Relaxed structures from a DFT study of Sb substituting for Si at the coincidence interface of C54 TiSi2(001) with Ta-terminated WC-type TaN(0001)

They can include metastable forms and reference structures, such as a clean host or a free molecule. Learned potentials proposed many of the starting structures, and made any amorphous part.

A slab (N57SbSi83Ta76Ti42), relaxed in r2SCAN with the first 59 atoms held:
259
Lattice="11.873 4.1324 0 2.3153 12.3972 0 0 0 34.83" pbc="T T F"
N 11.844 4.145 13.745
N 8.96 4.377 13.738
N 6.085 4.59 13.733
N 10.556 6.762 13.746
N 7.686 6.989 13.722
N 4.837 7.207 13.717
N 1.982 7.398 13.747
N 12.201 9.172 13.735
N 6.466 9.595 13.705
N 3.54 9.807 13.711
N 9.671 14.342 13.713
N 4.454 2.196 13.775
N 1.575 2.393 13.783
N 3.201 4.788 13.755
N 9.325 9.377 13.777
N 10.945 11.767 13.788
N 8.063 11.978 13.762
N 5.159 12.203 13.761
N 12.563 14.166 13.763
Ta 7.452 3.585 15.12
Ta 4.952 8.907 15.101
Ta 4.6 3.892 15.247
Ta 1.677 4.059 15.21
Ta 11.893 5.793 15.221
Ta 8.993 6.063 15.205
Ta 6.201 6.26 15.228
Ta 3.402 6.442 15.21
Ta 10.73 8.451 15.205
Ta 7.803 8.623 15.22
Ta 2.095 9.028 15.248
Ta 12.369 10.837 15.216
Ta 6.556 11.261 15.179
Ta 3.634 11.432 15.209
Ta 11.091 13.462 15.218
Ta 8.157 13.649 15.183
Ta 2.965 1.464 15.34
Ta 9.436 11.041 15.331
Ta 12.641 15.888 15.252
Si 10.111 5.504 17.448
Si 2.297 7.098 17.423
Si 11.968 9.564 17.449
Si 7.32 9.838 17.435
Si 5.025 10.939 17.399
Si 9.688 13.972 17.405
Si 5.088 2.686 17.46
Si 5.08 5.472 17.479
Si 7.348 7.04 17.46
Si 12.4 7.008 17.458
Ti 7.539 4.386 17.619
Ti 4.884 8.118 17.614
Si 2.646 9.87 17.597
Si 12.076 15.005 17.581
Ti 2.792 4.176 17.679
Ti 9.619 8.371 17.657
Ti 11.904 12.332 17.666
Ti 2.766 12.532 17.655
Ti 7.364 12.45 17.655
Si 2.771 1.491 17.88
Si 9.625 11.016 17.877
Ta 2.973 1.469 6.51
Ta 7.47 3.642 6.503
Ta 4.588 3.86 6.507
Ta 1.707 4.078 6.51
Ta 11.966 5.819 6.509
Ta 9.086 6.036 6.504
Ta 6.204 6.253 6.501
Ta 3.323 6.47 6.504
Ta 10.701 8.429 6.508
Ta 7.821 8.647 6.503
Ta 4.939 8.864 6.5
Ta 2.058 9.081 6.504
Ta 12.316 10.82 6.508
Ta 9.436 11.039 6.509
Ta 6.555 11.258 6.506
Ta 3.674 11.475 6.505
Ta 11.05 13.43 6.507
Ta 8.169 13.648 6.508
Ta 12.666 15.823 6.506
N 4.471 2.192 7.983
N 1.591 2.411 7.985
N 11.849 4.152 7.981
N 8.969 4.368 7.977
N 6.086 4.585 7.976
N 3.206 4.802 7.981
N 10.585 6.762 7.981
N 7.704 6.979 7.975
N 4.822 7.195 7.974
N 1.941 7.413 7.979
N 12.2 9.153 7.983
N 9.32 9.373 7.981
N 6.439 9.59 7.975
N 3.556 9.807 7.976
N 10.934 11.763 7.983
N 8.055 11.981 7.982
N 5.172 12.2 7.981
N 12.549 14.155 7.979
N 9.668 14.371 7.98
Ta 2.971 1.469 9.411
Ta 7.468 3.642 9.397
Ta 4.586 3.859 9.404
Ta 1.707 4.077 9.408
Ta 11.964 5.819 9.407
Ta 9.084 6.036 9.399
Ta 6.204 6.253 9.395
Ta 3.322 6.469 9.399
Ta 10.7 8.429 9.405
Ta 7.821 8.647 9.398
Ta 4.939 8.864 9.392
Ta 2.058 9.08 9.4
Ta 12.316 10.82 9.406
Ta 9.436 11.039 9.409
Ta 6.554 11.258 9.401
Ta 3.672 11.475 9.401
Ta 11.05 13.429 9.404
Ta 8.168 13.647 9.404
Ta 12.665 15.823 9.402
N 4.823 7.195 10.845
N 6.442 9.592 10.847
N 3.555 9.808 10.849
N 4.466 2.191 10.867
N 1.59 2.409 10.869
N 11.846 4.152 10.86
N 8.968 4.368 10.852
N 6.084 4.584 10.852
N 3.205 4.799 10.859
N 10.582 6.762 10.859
N 7.703 6.98 10.851
N 1.944 7.412 10.858
N 12.2 9.154 10.862
N 9.322 9.376 10.861
N 10.935 11.761 10.864
N 8.057 11.98 10.861
N 5.171 12.204 10.863
N 12.551 14.155 10.859
N 9.668 14.368 10.854
Ta 2.965 1.468 12.334
Ta 7.467 3.639 12.291
Ta 4.583 3.855 12.313
Ta 1.704 4.075 12.317
Ta 11.957 5.819 12.316
Ta 9.082 6.037 12.303
Ta 6.2 6.252 12.294
Ta 3.327 6.464 12.304
Ta 10.699 8.433 12.312
Ta 7.825 8.654 12.299
Ta 4.942 8.866 12.281
Ta 2.059 9.081 12.308
Ta 12.321 10.821 12.314
Ta 9.443 11.039 12.332
Ta 6.557 11.261 12.303
Ta 3.67 11.477 12.304
Ta 11.054 13.424 12.311
Ta 8.168 13.643 12.307
Ta 12.662 15.821 12.311
Ti 3.792 6.248 19.621
Ti 8.612 6.255 19.616
Si 8.685 3.512 19.703
Si 6.182 4.845 19.685
Si 10.97 4.836 19.719
Si 1.404 4.872 19.694
Si 10.998 7.624 19.674
Si 6.227 7.659 19.692
Si 3.73 8.993 19.706
Ti 6.155 10.381 19.701
Si 13.294 11.804 19.721
Ti 8.564 14.521 19.713
Ti 1.458 2.144 19.807
Si 3.916 3.474 19.786
Si 8.49 9.032 19.771
Ti 10.947 10.357 19.791
Si 3.854 11.782 19.797
Si 8.535 11.796 19.831
Si 6.19 13.108 19.838
Si 10.863 13.125 19.8
Ti 13.3 14.519 19.776
Si 3.789 4.874 21.845
Si 8.549 4.877 21.826
Ti 6.202 6.242 21.832
Si 3.847 7.625 21.825
Si 8.604 7.627 21.829
Si 6.127 8.973 21.847
Si 1.45 0.725 21.911
Ti 3.85 2.124 21.932
Si 1.508 3.542 21.906
Si 6.268 3.529 21.866
Ti 1.436 6.248 21.86
Ti 10.972 6.25 21.853
Si 10.901 8.955 21.876
Ti 3.789 10.366 21.883
Ti 8.534 10.381 21.915
Si 6.195 11.748 21.916
Si 10.943 11.778 21.884
Si 13.272 13.123 21.877
Si 8.507 13.154 21.914
Ti 10.918 14.545 21.88
Si 13.326 15.911 21.888
Si 4.97 6.911 23.947
Si 0.305 1.446 24.022
Si 7.363 2.803 24.012
Ti 5.01 4.171 23.995
Ti 9.769 4.191 23.986
Si 2.662 5.554 24.01
Si 7.416 5.565 23.996
Si 9.723 6.917 23.954
Ti 2.63 8.313 23.986
Ti 7.382 8.315 23.979
Ti 12.116 8.315 24.009
Si 5.035 9.713 23.977
Si 9.787 9.702 23.981
Si 2.583 11.079 24.028
Si 12.1 11.066 23.973
Ti 4.986 12.459 24.034
Ti 9.747 12.463 24.011
Si 7.392 13.825 24.048
Si 12.147 13.849 23.97
Si 2.593 2.787 24.054
Si 7.337 11.084 24.063
Si 4.99 5.589 26.099
Si 9.745 5.581 26.103
Si 2.553 6.933 26.127
Si 7.314 6.947 26.129
Si 12.08 6.953 26.146
Ti 4.992 8.298 26.073
Ti 9.742 8.303 26.091
Si 2.683 9.687 26.142
Si 7.428 9.688 26.148
Si 12.12 9.741 26.116
Si 5.022 11.02 26.138
Si 9.716 11.041 26.113
Ti 12.126 12.464 26.091
Si 12.132 15.189 26.105
Si 2.683 1.455 26.19
Si 4.994 2.778 26.153
Ti 2.62 4.179 26.223
Ti 7.39 4.187 26.2
Ti 2.623 12.461 26.22
Si 9.793 13.827 26.151
Ti 7.35 12.47 26.271
Ti 1.381 2.131 28.224
Si 8.798 3.399 28.236
Si 1.232 4.908 28.24
Si 10.771 4.999 28.233
Ti 8.495 6.22 28.242
Ti 3.729 6.267 28.245
Si 3.943 11.509 28.242
Si 8.755 11.766 28.222
Ti 13.361 14.526 28.249
Ti 8.654 14.589 28.24
Si 4.111 3.553 28.284
Si 6.049 5.088 28.255
Si 6.109 7.66 28.282
Si 10.888 7.68 28.314
Si 3.876 8.918 28.291
Si 8.59 8.912 28.274
Ti 6.259 10.303 28.288
Ti 10.919 10.399 28.289
Si 13.283 11.832 28.266
Si 10.994 13.122 28.293
Sb 6.055 13.157 29.099

A slab (N57SbSi83Ta76Ti42), relaxed in r2SCAN with the first 59 atoms held:
259
Lattice="11.873 4.1324 0 2.3153 12.3972 0 0 0 34.83" pbc="T T F"
N 11.844 4.145 13.745
N 8.96 4.377 13.738
N 6.085 4.59 13.733
N 10.556 6.762 13.746
N 7.686 6.989 13.722
N 4.837 7.207 13.717
N 1.982 7.398 13.747
N 12.201 9.172 13.735
N 6.466 9.595 13.705
N 3.54 9.807 13.711
N 9.671 14.342 13.713
N 4.454 2.196 13.775
N 1.575 2.393 13.783
N 3.201 4.788 13.755
N 9.325 9.377 13.777
N 10.945 11.767 13.788
N 8.063 11.978 13.762
N 5.159 12.203 13.761
N 12.563 14.166 13.763
Ta 7.452 3.585 15.12
Ta 4.952 8.907 15.101
Ta 4.6 3.892 15.247
Ta 1.677 4.059 15.21
Ta 11.893 5.793 15.221
Ta 8.993 6.063 15.205
Ta 6.201 6.26 15.228
Ta 3.402 6.442 15.21
Ta 10.73 8.451 15.205
Ta 7.803 8.623 15.22
Ta 2.095 9.028 15.248
Ta 12.369 10.837 15.216
Ta 6.556 11.261 15.179
Ta 3.634 11.432 15.209
Ta 11.091 13.462 15.218
Ta 8.157 13.649 15.183
Ta 2.965 1.464 15.34
Ta 9.436 11.041 15.331
Ta 12.641 15.888 15.252
Si 10.111 5.504 17.448
Si 2.297 7.098 17.423
Si 11.968 9.564 17.449
Si 7.32 9.838 17.435
Si 5.025 10.939 17.399
Si 9.688 13.972 17.405
Si 5.088 2.686 17.46
Si 5.08 5.472 17.479
Si 7.348 7.04 17.46
Si 12.4 7.008 17.458
Ti 7.539 4.386 17.619
Ti 4.884 8.118 17.614
Si 2.646 9.87 17.597
Si 12.076 15.005 17.581
Ti 2.792 4.176 17.679
Ti 9.619 8.371 17.657
Ti 11.904 12.332 17.666
Ti 2.766 12.532 17.655
Ti 7.364 12.45 17.655
Si 2.771 1.491 17.88
Si 9.625 11.016 17.877
Ta 2.973 1.469 6.51
Ta 7.47 3.642 6.503
Ta 4.588 3.86 6.507
Ta 1.707 4.078 6.51
Ta 11.966 5.819 6.509
Ta 9.086 6.036 6.504
Ta 6.204 6.253 6.501
Ta 3.323 6.47 6.504
Ta 10.701 8.429 6.508
Ta 7.821 8.647 6.503
Ta 4.939 8.864 6.5
Ta 2.058 9.081 6.504
Ta 12.316 10.82 6.508
Ta 9.436 11.039 6.509
Ta 6.555 11.258 6.506
Ta 3.674 11.475 6.505
Ta 11.05 13.43 6.507
Ta 8.169 13.648 6.508
Ta 12.666 15.823 6.506
N 4.471 2.192 7.983
N 1.591 2.411 7.985
N 11.849 4.152 7.981
N 8.969 4.368 7.977
N 6.086 4.585 7.976
N 3.206 4.802 7.981
N 10.585 6.762 7.981
N 7.704 6.979 7.975
N 4.822 7.195 7.974
N 1.941 7.413 7.979
N 12.2 9.153 7.983
N 9.32 9.373 7.981
N 6.439 9.59 7.975
N 3.556 9.807 7.976
N 10.934 11.763 7.983
N 8.055 11.981 7.982
N 5.172 12.2 7.981
N 12.549 14.155 7.979
N 9.668 14.371 7.98
Ta 2.971 1.469 9.411
Ta 7.468 3.642 9.397
Ta 4.586 3.859 9.404
Ta 1.707 4.077 9.408
Ta 11.964 5.819 9.407
Ta 9.084 6.036 9.399
Ta 6.204 6.253 9.395
Ta 3.322 6.469 9.399
Ta 10.7 8.429 9.405
Ta 7.821 8.647 9.398
Ta 4.939 8.864 9.392
Ta 2.058 9.08 9.4
Ta 12.316 10.82 9.406
Ta 9.436 11.039 9.409
Ta 6.554 11.258 9.401
Ta 3.672 11.475 9.401
Ta 11.05 13.429 9.404
Ta 8.168 13.647 9.404
Ta 12.665 15.823 9.402
N 4.823 7.195 10.845
N 6.442 9.592 10.847
N 3.555 9.808 10.849
N 4.466 2.191 10.867
N 1.59 2.409 10.869
N 11.846 4.152 10.86
N 8.968 4.368 10.852
N 6.084 4.584 10.852
N 3.205 4.799 10.859
N 10.582 6.762 10.859
N 7.703 6.98 10.851
N 1.944 7.413 10.858
N 12.2 9.154 10.862
N 9.322 9.376 10.861
N 10.935 11.761 10.864
N 8.057 11.98 10.861
N 5.171 12.204 10.863
N 12.551 14.155 10.859
N 9.668 14.368 10.854
Ta 2.965 1.468 12.335
Ta 7.467 3.639 12.291
Ta 4.583 3.855 12.313
Ta 1.704 4.075 12.317
Ta 11.957 5.819 12.316
Ta 9.082 6.037 12.303
Ta 6.2 6.252 12.294
Ta 3.327 6.464 12.304
Ta 10.699 8.433 12.312
Ta 7.825 8.654 12.299
Ta 4.942 8.866 12.281
Ta 2.059 9.081 12.308
Ta 12.321 10.821 12.314
Ta 9.443 11.039 12.332
Ta 6.557 11.261 12.303
Ta 3.67 11.477 12.304
Ta 11.054 13.424 12.311
Ta 8.168 13.643 12.307
Ta 12.662 15.821 12.311
Ti 3.791 6.25 19.618
Ti 8.611 6.256 19.618
Si 8.686 3.514 19.705
Si 6.182 4.847 19.684
Si 10.972 4.843 19.725
Si 1.403 4.875 19.697
Si 11 7.623 19.684
Si 6.229 7.656 19.688
Si 3.727 8.991 19.703
Ti 6.154 10.378 19.693
Si 13.291 11.801 19.724
Ti 8.565 14.521 19.711
Ti 1.463 2.146 19.808
Si 3.917 3.479 19.779
Si 8.487 9.026 19.772
Ti 10.942 10.353 19.802
Si 3.856 11.784 19.793
Si 8.531 11.791 19.83
Si 6.195 13.108 19.83
Si 10.866 13.121 19.805
Ti 13.3 14.521 19.779
Si 3.783 4.879 21.841
Si 8.552 4.879 21.834
Ti 6.201 6.247 21.831
Si 3.843 7.624 21.822
Si 8.617 7.626 21.84
Si 6.131 8.97 21.837
Si 1.445 0.725 21.906
Ti 3.85 2.129 21.913
Si 1.503 3.544 21.911
Si 6.272 3.531 21.86
Ti 1.434 6.25 21.867
Ti 10.972 6.253 21.875
Si 10.901 8.953 21.906
Ti 3.786 10.368 21.876
Ti 8.556 10.368 21.915
Si 6.196 11.742 21.89
Si 10.947 11.777 21.896
Si 13.268 13.123 21.88
Si 8.521 13.154 21.904
Ti 10.918 14.549 21.882
Si 13.32 15.916 21.892
Si 4.966 6.913 23.941
Si 0.316 1.453 24.043
Si 2.604 2.797 24.034
Si 7.372 2.813 24.02
Ti 5.015 4.189 23.982
Ti 9.774 4.208 24
Si 2.658 5.559 24.018
Si 7.426 5.576 23.989
Si 9.718 6.942 24.008
Ti 2.628 8.31 23.986
Ti 7.369 8.305 23.975
Ti 12.128 8.308 24.038
Si 5.026 9.7 23.96
Si 2.58 11.083 24.021
Si 7.341 11.063 23.997
Si 12.09 11.053 23.99
Ti 4.998 12.453 24.007
Ti 9.735 12.453 24.017
Si 7.388 13.851 23.999
Si 12.143 13.851 23.976
Si 9.789 9.683 24.052
Si 5.052 2.8 26.117
Si 4.987 5.587 26.096
Si 9.802 5.603 26.138
Si 2.557 6.946 26.139
Si 7.315 6.946 26.124
Ti 4.983 8.302 26.074
Si 2.685 9.7 26.129
Si 7.396 9.715 26.101
Si 12.089 9.747 26.144
Si 4.99 11.024 26.113
Ti 7.373 12.459 26.113
Ti 12.119 12.468 26.091
Si 12.127 15.186 26.11
Si 2.724 1.416 26.152
Ti 2.617 4.177 26.221
Ti 7.409 4.196 26.201
Si 12.121 6.914 26.182
Si 9.683 11.068 26.164
Ti 2.62 12.459 26.224
Si 9.794 13.826 26.158
Ti 9.763 8.294 26.257
Ti 1.534 2.106 28.225
Si 4.016 3.382 28.244
Si 5.994 4.978 28.228
Si 1.297 5.114 28.243
Ti 3.754 6.245 28.248
Ti 8.451 6.189 28.223
Si 8.363 8.998 28.211
Si 4.01 11.722 28.24
Ti 13.385 14.506 28.246
Si 8.741 3.283 28.268
Si 10.673 4.826 28.272
Si 6.116 7.651 28.278
Si 3.844 8.935 28.264
Ti 6.199 10.366 28.283
Ti 10.862 10.463 28.299
Si 13.257 11.848 28.294
Si 8.53 11.853 28.292
Si 6.213 13.089 28.324
Si 11.003 13.106 28.301
Ti 8.608 14.551 28.259
Sb 11.048 7.6 29.104

A slab (N57SbSi83Ta76Ti42), relaxed in r2SCAN with the first 59 atoms held:
259
Lattice="11.873 4.1324 0 2.3153 12.3972 0 0 0 34.83" pbc="T T F"
N 11.844 4.145 13.745
N 8.96 4.377 13.738
N 6.085 4.59 13.733
N 10.556 6.762 13.746
N 7.686 6.989 13.722
N 4.837 7.207 13.717
N 1.982 7.398 13.747
N 12.201 9.172 13.735
N 6.466 9.595 13.705
N 3.54 9.807 13.711
N 9.671 14.342 13.713
N 4.454 2.196 13.775
N 1.575 2.393 13.783
N 3.201 4.788 13.755
N 9.325 9.377 13.777
N 10.945 11.767 13.788
N 8.063 11.978 13.762
N 5.159 12.203 13.761
N 12.563 14.166 13.763
Ta 7.452 3.585 15.12
Ta 4.952 8.907 15.101
Ta 4.6 3.892 15.247
Ta 1.677 4.059 15.21
Ta 11.893 5.793 15.221
Ta 8.993 6.063 15.205
Ta 6.201 6.26 15.228
Ta 3.402 6.442 15.21
Ta 10.73 8.451 15.205
Ta 7.803 8.623 15.22
Ta 2.095 9.028 15.248
Ta 12.369 10.837 15.216
Ta 6.556 11.261 15.179
Ta 3.634 11.432 15.209
Ta 11.091 13.462 15.218
Ta 8.157 13.649 15.183
Ta 2.965 1.464 15.34
Ta 9.436 11.041 15.331
Ta 12.641 15.888 15.252
Si 10.111 5.504 17.448
Si 2.297 7.098 17.423
Si 11.968 9.564 17.449
Si 7.32 9.838 17.435
Si 5.025 10.939 17.399
Si 9.688 13.972 17.405
Si 5.088 2.686 17.46
Si 5.08 5.472 17.479
Si 7.348 7.04 17.46
Si 12.4 7.008 17.458
Ti 7.539 4.386 17.619
Ti 4.884 8.118 17.614
Si 2.646 9.87 17.597
Si 12.076 15.005 17.581
Ti 2.792 4.176 17.679
Ti 9.619 8.371 17.657
Ti 11.904 12.332 17.666
Ti 2.766 12.532 17.655
Ti 7.364 12.45 17.655
Si 2.771 1.491 17.88
Si 9.625 11.016 17.877
Ta 2.973 1.469 6.51
Ta 7.47 3.642 6.503
Ta 4.588 3.86 6.507
Ta 1.707 4.078 6.51
Ta 11.966 5.819 6.509
Ta 9.086 6.036 6.504
Ta 6.204 6.253 6.501
Ta 3.323 6.47 6.504
Ta 10.701 8.429 6.508
Ta 7.821 8.647 6.503
Ta 4.939 8.864 6.5
Ta 2.058 9.081 6.504
Ta 12.316 10.82 6.508
Ta 9.436 11.039 6.509
Ta 6.555 11.258 6.506
Ta 3.674 11.475 6.506
Ta 11.05 13.43 6.507
Ta 8.169 13.648 6.508
Ta 12.666 15.823 6.506
N 4.471 2.192 7.983
N 1.591 2.411 7.985
N 11.849 4.152 7.981
N 8.969 4.368 7.977
N 6.086 4.585 7.976
N 3.206 4.802 7.981
N 10.585 6.762 7.981
N 7.704 6.979 7.975
N 4.822 7.195 7.974
N 1.941 7.413 7.979
N 12.2 9.153 7.983
N 9.32 9.373 7.981
N 6.439 9.59 7.975
N 3.556 9.807 7.976
N 10.934 11.763 7.983
N 8.055 11.981 7.982
N 5.172 12.2 7.981
N 12.549 14.155 7.979
N 9.668 14.371 7.98
Ta 2.971 1.469 9.411
Ta 7.468 3.642 9.397
Ta 4.586 3.858 9.404
Ta 1.707 4.077 9.408
Ta 11.964 5.819 9.407
Ta 9.084 6.036 9.399
Ta 6.204 6.253 9.395
Ta 3.322 6.469 9.399
Ta 10.7 8.429 9.405
Ta 7.821 8.647 9.398
Ta 4.939 8.864 9.392
Ta 2.058 9.08 9.4
Ta 12.316 10.82 9.406
Ta 9.436 11.039 9.409
Ta 6.554 11.258 9.401
Ta 3.672 11.475 9.401
Ta 11.05 13.429 9.404
Ta 8.168 13.647 9.404
Ta 12.665 15.823 9.402
N 4.823 7.195 10.845
N 6.442 9.592 10.847
N 3.555 9.808 10.849
N 4.466 2.191 10.867
N 1.59 2.409 10.869
N 11.846 4.152 10.86
N 8.968 4.368 10.852
N 6.084 4.584 10.852
N 3.205 4.799 10.859
N 10.582 6.762 10.859
N 7.703 6.98 10.851
N 1.944 7.412 10.858
N 12.2 9.154 10.862
N 9.322 9.376 10.861
N 10.935 11.761 10.865
N 8.057 11.98 10.861
N 5.171 12.204 10.863
N 12.551 14.155 10.859
N 9.668 14.368 10.854
Ta 2.965 1.468 12.334
Ta 7.467 3.639 12.291
Ta 4.583 3.855 12.313
Ta 1.704 4.075 12.317
Ta 11.957 5.819 12.316
Ta 9.082 6.037 12.303
Ta 6.2 6.252 12.294
Ta 3.327 6.464 12.304
Ta 10.699 8.433 12.312
Ta 7.825 8.654 12.299
Ta 4.942 8.866 12.281
Ta 2.059 9.081 12.308
Ta 12.321 10.821 12.314
Ta 9.443 11.039 12.332
Ta 6.557 11.261 12.303
Ta 3.67 11.477 12.304
Ta 11.054 13.424 12.311
Ta 8.168 13.643 12.307
Ta 12.662 15.821 12.311
Ti 3.795 6.25 19.625
Ti 8.616 6.258 19.61
Si 8.681 3.509 19.697
Si 10.972 4.837 19.717
Si 1.405 4.876 19.703
Si 6.186 4.851 19.685
Si 11.004 7.625 19.675
Si 6.23 7.659 19.691
Si 3.723 8.985 19.71
Ti 6.152 10.38 19.701
Si 13.295 11.797 19.729
Ti 8.563 14.521 19.709
Ti 1.462 2.145 19.809
Si 3.915 3.48 19.783
Si 8.488 9.03 19.767
Ti 10.945 10.353 19.797
Si 3.851 11.779 19.799
Si 8.528 11.793 19.827
Si 6.191 13.108 19.833
Si 10.86 13.116 19.8
Ti 13.296 14.514 19.776
Si 8.554 4.879 21.807
Ti 6.189 6.253 21.835
Si 3.851 7.623 21.844
Si 8.609 7.628 21.825
Si 1.455 0.722 21.908
Ti 3.846 2.131 21.92
Si 1.513 3.545 21.913
Si 6.259 3.532 21.851
Si 3.783 4.878 21.855
Ti 1.436 6.252 21.885
Ti 10.973 6.251 21.854
Si 6.123 8.972 21.852
Si 10.903 8.955 21.893
Ti 3.793 10.359 21.887
Ti 8.546 10.373 21.908
Si 6.186 11.748 21.907
Si 10.952 11.772 21.895
Si 13.271 13.122 21.889
Si 8.513 13.154 21.9
Ti 10.928 14.538 21.869
Si 13.326 15.909 21.875
Si 7.427 5.573 23.935
Si 0.312 1.448 24.006
Si 7.375 2.792 23.958
Ti 5.024 4.202 24
Ti 9.764 4.19 23.963
Si 2.673 5.555 24.035
Si 4.966 6.919 24.011
Si 9.736 6.942 23.972
Ti 2.623 8.311 23.996
Ti 7.383 8.309 23.969
Ti 12.136 8.318 24.024
Si 5.027 9.686 24.011
Si 9.8 9.706 24.006
Si 2.567 11.079 23.993
Si 7.329 11.054 24.003
Si 12.09 11.071 24.02
Ti 9.727 12.441 24.004
Ti 4.99 12.457 24.041
Si 12.135 13.832 24.006
Si 7.377 13.85 24.022
Si 2.607 2.794 24.067
Si 4.993 2.774 26.113
Ti 7.39 4.184 26.067
Si 9.798 5.571 26.085
Si 2.611 6.937 26.138
Si 7.398 6.898 26.074
Si 12.161 6.915 26.141
Si 2.58 9.733 26.103
Si 7.395 9.694 26.112
Si 12.151 9.714 26.134
Si 9.685 11.061 26.141
Ti 7.365 12.421 26.129
Si 9.706 13.869 26.105
Si 12.027 15.22 26.11
Si 2.737 1.438 26.235
Si 5.088 5.557 26.206
Ti 4.981 8.32 26.189
Ti 9.78 8.316 26.158
Si 4.935 11.039 26.157
Ti 2.601 12.449 26.161
Ti 12.08 12.46 26.2
Ti 2.665 4.184 26.26
Si 8.551 3.528 28.247
Si 10.81 4.877 28.203
Ti 8.628 6.266 28.243
Si 6.381 7.475 28.205
Si 8.444 9.011 28.222
Ti 10.9 10.399 28.244
Si 10.699 13.215 28.245
Ti 8.446 14.498 28.241
Ti 13.194 14.555 28.227
Ti 1.431 2.044 28.291
Si 6.375 4.78 28.342
Si 1.24 4.949 28.294
Ti 3.909 6.444 28.258
Si 11.056 7.52 28.258
Si 1.592 7.623 28.259
Si 3.584 9.213 28.254
Ti 6.132 10.248 28.256
Si 8.544 11.696 28.313
Si 3.956 11.79 28.312
Si 6.357 12.833 28.463
Sb 3.585 3.794 29.064
